Computed values

crystal; space group; system; theory; remark; result
AgInSeTe; Cc; (010) facet, 8.8 Å thin film; WC; -; calculated lowest direct band-gap energy E_dir 1.076 eV
tetraberyllium boride; P4/nmm; (100) facet, 8.3 Å thin film; HSE06; -; N(E) within ~0.2 eV of EF 0.146 states/eV per atom
CdCsF5Rb2; Immm; -; SevenNet-l3i5 (machine-learned potential); -; ΔEf -2.60 eV per atom
4H(b)-tantalum diselenide; -; vanadium at the Ta position (site 2 of 2), doped with 25% vanadium; r2SCAN+D3(BJ)-ATM; doubtful; "spin polarization around the Fermi energy 19.27 %; total spin moment per cell 0.378 Bohr magnetons"
C2NiPu; Amm2; (010) facet, 6.8 Å thin film; PBEsol; -; "average nearest-neighbor distance ⟨dNN⟩ 1.795 Å; distance between the top and bottom atomic planes of the slab 5.684 Å; minimum distance between any two atoms 1.352 Å"
CoNi; P-6m2; point defect Au_Ni, doped with 12.5% gold; PBEsol; -; "N(E) within ~0.4 eV of EF 1.115 states/eV per atom; spin polarization around the Fermi energy -71.46 %; total spin moment per cell 18.44 Bohr magnetons; maximum spin magnetic moment on a single atom 1.783 Bohr magnetons"
Co2GeSiV; Cmcm; -; r2SCAN; -; "crystallographic density Dx 6.792 g/cm^3; average nearest-neighbor distance ⟨dNN⟩ 2.328 Å; cell parameter a 5.186 Å; length of lattice vector b 9.811 Å; c-axis length 5.181 Å; mean Si–neighbor distance (5 nearest neighbors) 2.223 Å"
Ge2La2Sn; P4/mbm; -; revTPSS; -; N(E) within ~0.4 eV of EF 0.459 states/eV per atom
Hf2RhZr; P4/mmm; point defect Hf_Rh×, 32-atom supercell; PBEsol; -; N(E) within ~0.4 eV of EF 1.036 states/eV per atom
Co2P2Y; P-3m1; point defect C_P, 1 out of 12; PBEsol+DMFT; -; "largest screened d-shell local moment in the paramagnetic phase 0.184 Bohr magnetons; highest instantaneous on-site magnetic moment of the d electrons 1.449 Bohr magnetons"
AsTiV; P4/nmm; (100) facet, 5.3 Å thin film; HSE06; doubtful: it includes the strain energy of another functional's geometry; surface energy 2.25 J m-2
In5AlP4Sb2; P3m1; neutral P vacancy (site 1 of 4), 36-atom cell; r2SCAN; -; "mean radial displacement of the defect's first coordination shell (positive outward) -0.426 Å; maximum host-atom displacement Δr_max 1.527 Å"
UAs; Pm-3m; Pb substituting for As, 1 in 16; PBEsol; -; energy of substitution 2.56 eV
CN2Nb2V; Pm; point defect P_C (site 1 of 2), 1 out of 4; r2SCAN; -; energy of substitution 0.53 eV
NiAg8; I4/mmm; neutral O interstitial, 27-atom cell; HSE03; -; "total spin moment per cell 2.745 Bohr magnetons; maximum spin magnetic moment on a single atom 1.017 Bohr magnetons"
Ti6CoS2; P31m; neutral Ti vacancy (12-fold site), 27-atom cell, from the pure elements; HSE06; doubtful: it includes the strain energy of another functional's geometry; ΔEf 2.44 eV
TaSi2C3; I-4m2; -; PBEsol; -; N(E) within ~0.4 eV of EF 0.368 states/eV per atom
AlZn3; I4/mmm; point defect In_Al, 1 out of 8; MS0; doubtful: it includes the strain energy of another functional's geometry; energy of substitution 0.54 eV
Ag2Ga2STe3; C2; point defect Sb_Te (site 1 of 2), 1 out of 12; HISS; -; "calculated electronic gap between occupied and empty levels 0.794 eV; total spin moment per cell 1 Bohr magnetons; maximum spin magnetic moment on a single atom 0.295 Bohr magnetons"
Ga3MgPt; I4mm; (100) facet, 7.6 Å thin film; WC; doubtful; N(E) within ~0.2 eV of EF 0.359 states/eV per atom
Ge8S3Se4Te; Pm; point defect V_Se× (site 4 of 4), relative to the pure elements, supercell of 32 atoms; rVV10; -; ΔEf 2.18 eV
HfTa5W6; C2/m; -; r2SCAN; -; N(E) within ~0.4 eV of EF 0.860 states/eV per atom
Br4CaTl2; C2/m; (100) facet, 6.1 Å thin film; HISS; -; electron affinity (EA) 2.59 eV
In6GaN7; R-3; -; PET-MAD-S 1.6 (machine-learned potential); -; bulk elastic modulus 190 GPa
rutile germanium dioxide; P4_2/mnm; point defect Nb_Ge, 1 out of 8; HSE06; doubtful: it includes the strain energy of another functional's geometry; energy of substitution -2.19 eV
Cd2ZnTe3; Pm; neutral Zn vacancy (site 1 of 2), 24-atom cell, from the pure elements; HSE06; doubtful: it includes the strain energy of another functional's geometry; ΔEf 3.31 eV
C2Y3; R-3m; (11-20) facet, 9.0 Å thin film; LDA; -; electron work function 2.92 eV
CrCuAl2; P4/mmm; neutral Cu-on-Al antisite, 32-atom cell, from the pure elements; HSE06; doubtful: it includes the strain energy of another functional's geometry; ΔEf 0.66 eV
Al2Sc2Zn; P4/mbm; point defect Sn_Al, 1 out of 16; r2SCAN; -; energy of substitution -0.13 eV
CaIr2O6; P-31m; -; PBEsol; "doubtful; without LO-TO splitting"; highest-frequency Γ mode without LO–TO splitting 635 cm⁻¹
CuGaTa4; I422; point defect Mn_Cu, 1 out of 4; r2SCAN+rVV10; -; N(E) within ~0.4 eV of EF 0.715 states/eV per atom
GaIn5S3Se3; Cm; -; MACE-MPA-0+D3(BJ) (machine-learned potential); -; "Voigt–Reuss–Hill shear modulus 17.40 GPa; E_VRH 43.56 GPa; polycrystalline Poisson's ratio ν (Hill average) 0.252"